## Cs2AuPCl6 in P4/mmm
DFT-LDA results
remark: doubtful: the k-mesh, or the interpolation on it, may be too coarse
density of states at the Fermi level: 0.141 states/eV per atom

## CoPtPdZn in Pmm2, +1% equibiaxial strain in (100)
GGA-PBEsol results
density of states at the Fermi level: 0.959 states/eV per atom
mean Fermi velocity: 2.550 10⁵ m/s
spin polarisation near the Fermi level: -72.09 %
largest spin moment on one atom: 1.960 μB